Task: estimate the r2SCAN+rVV10//rev-vdW-DF2 result for MoO2Br2 adsorbed on the Si-terminated Mo3Si(110) surface precovered with 8.9 Si atoms/nm² (surface cell area 1.35 nm²) (remark: the same calculation in rev-vdW-DF2 missed its lab check on clean surfaces; it may split as it lands).
Answer: E_ads − E_ads(clean surface), positive if weaker 0.52 eV

Q: What does r2SCAN+rVV10//rev-vdW-DF2 give for CH3 adsorbed on the (111) face of rhodium already covered with 1.9 cyclopentadienyl ligands per square nanometer (surface cell area 1.57 nm²) (remark: the same calculation in rev-vdW-DF2 missed its lab check on clean surfaces; the slab's lower magnetic state isn't used)?
A: The energy of adsorption (negative = exothermic) is -1.93 eV.